First-principles data

* melt-quenched amorphous InGaZnO4 (quench rate 3 K/ps), Ga atom (bonded to 4 O at 1.85 to 1.93 Å), no defects, quench #2: DFT-r2SCAN (remark: such values missed their lab check; a learned potential made the glass) quadrupole interaction constant C_Q of the ⁷¹Ga nucleus 33.3 MHz, quadrupolar asymmetry parameter ηQ 0.28